WC+SOC run on L12 VCo3 finished: D(E) averaged from about 0.4 eV below to about 0.4 eV above EF = 1.003 states/eV per atom
HISS run on Ca4Ag2Ga (R-3m), (0001) surface, 8.3 Å film finished: WF = 2.77 eV
r2SCAN+D3(BJ)-ATM run on Bi3Te2S (P-3m1), Ti substituting for Bi (next to 3 Bi), 1 in 18 (remark: doubtful) finished: net spin magnetic moment per cell = 0.335 μ_B, largest local magnetic moment (spin contribution) = 0.039 μ_B
HISS run on BaAg4As2 (P42/mnm), (001) surface, 6.4 Å film (remark: doubtful: it includes the strain energy of another functional's geometry) finished: surface energy per unit area = 0.69 J/m²
HSE03 run on Ag3MnF7 (Cm), (010) surface, 10.6 Å film finished: calculated Eg = 2.05 eV
mBEEF run on GaAl6N3P4 (#160), neutral V_Al (site 1 of 6), 42-site supercell (remark: doubtful) finished: net spin magnetic moment per cell = 0.375 μ_B, largest local magnetic moment (spin contribution) = 0.058 μ_B
LDA run on C40 WSi2, As_W, substituted fraction x = 1/9 (remark: doubtful: it includes the strain energy of another functional's geometry) finished: substitution energy E_sub = 4.26 eV
PBEsol run on strontium hafnium sulfide (Sr2HfS4) (#55) finished: electron effective mass m* = 0.52 mₑ
HSE06 run on (11-20)-oriented ordered Hf0.5Ti0.5N surface (#166), 4.6 Å thick layer (remark: doubtful: it includes the strain energy of another functional's geometry) finished: surface energy per unit area = 3.03 J/m²
LDA run on Sn2GeSi3N8 (#160), neutral V_Sn (4-fold site), 28-atom supercell, elemental reference states (remark: doubtful: it includes the strain energy of another functional's geometry) finished: E_form = 7.78 eV
HSE06 run on zirconium platinum silicide (Zr3Pt4Si4) (#12), Ga_Si (next to 6 Pt and 3 Zr), substituted fraction x = 1/12 (remark: doubtful: it includes the strain energy of another functional's geometry) finished: substitution energy E_sub = 0.35 eV
r2SCAN run on (010)-oriented intermetallic Ba3Au4Cu2 surface (#12), 9.2 Å thick layer finished: surface energy per unit area = 0.72 J/m²